Calculated properties

crystal	space group	system	method	remark	result	measured
NbW₂MoTe₈	P3m1, no. 156	-	r2SCAN+rVV10	-	bulk modulus 39 GPa	-
CaPdMg₆	P4/mmm, no. 123	-	r²SCAN	-	reflectance at 589 nm 75.55 %; refractive index at 589 nm 1.060; extinction coefficient at 589 nm 3.618; refractive index at 193 nm 0.405; extinction coefficient at 193 nm 1.296	-
ZnO	P3m1	+2.4% biaxial strain in the (0001) plane	r2SCAN+D3(BJ)	-	mean electron mass 0.18 electron masses	unstrained ZnO (P63mc): electron mass 0.28 m_e (density-of-states)
NaScTe₂	R3̄m, no. 166	lattice parameters set to NaLuTe₂ values	r²SCAN	-	elastic constant C33 42.54 GPa; elastic constant C44 15.70 GPa; Poisson's ratio (Hill average) 0.217; longitudinal speed of sound in a polycrystal 3.466 km/s; transverse speed of sound in a polycrystal 2.085 km/s; elastic Debye temperature 219.3 K	-
ordered Hf₀.₅Zr₀.₅SiO₄	P4̄2m, no. 111	-	LDA (VWN)	-	computed smallest direct gap 2.586 eV	-
Ge₂Si₉C₅	R3m, no. 160	-	PET-OMAD-S (machine-learned potential)	-	lowest optical phonon at the zone centre (negative if imaginary) 40.00 cm⁻¹	-
ordered Sn₀.₅Ge₂Si₀.₅N₄	Pm, no. 6	+1.8% [100]/[010] shear strain	r²SCAN	-	energy relative to the unstrained cell 0.689 meV/atom; shear stress 0.960 GPa	-
C₂₆H₁₈Se₂	P1̄, no. 2	at p = 2 GPa	r2SCAN+D3(BJ)	doubtful: two programs disagree under rVV10	hole mass (harmonic mean over directions) 2.916 m_e	-
FeCuC₅N₆O	I4mm, no. 107	(110) in-plane biaxial strain of -0.8%	r²SCAN	-	volume 19.3 Å³ per atom	-
C₆H₄FNO₂	P1̄, no. 2	at p = 1.5 GPa	HSE06+D3	-	volume 9.4 Å³ per atom	-
BaPbNCl	Pmm2	at 4.5 GPa	PBEsol	-	density of states within about 0.2 eV of the Fermi level 0.227 states/eV per atom; mean Fermi velocity 4.735 10⁵ m/s	-
Ba₂ZnAsBi	P2₁/m, no. 11	(010) in-plane biaxial strain of -1%	r²SCAN	-	volume 35.8 Å³ per atom	-